First-principles data

crystal; space group; method; electron density-of-states effective mass [m₀]; conduction band effective density of states N_c at room temperature [per cm³]; energy of the next conduction band above the lowest one [eV]; hole effective mass m_p* [m₀]; m_dh* [m₀]; effective DOS N_v (T = 300 K) [per cm³]
Ba3Sr3Mo2N8; P212121; DFT (r2SCAN); 2.0; 7.3e+19; 0.00; 8.6; 9.0; 6.8e+20